Simulation summary

* HgCu₂SiSeS₃ (Cm), temperature: 300: HSE06 κ_L,c (300 K, BTE, HSE06) 1.38 W m-1 K-1
* greenockite (cadmium(II) sulfide), temperature: 300: HSE06 κ_L,c (300 K, BTE, HSE06) 17.77 W m-1 K-1 [lab value: thermal conductivity 20 W/(m K) (along c, 300 K)]